DFT results

formula, space group, functional, remark, E_form [eV atom⁻¹]
CoScB2, Amm2, WC, doubtful: it includes the strain energy of another functional's geometry, -0.34
W2TiN, P4/nmm, hybrid DFT (HSE06), doubtful: the cell isn't fully relaxed, -0.74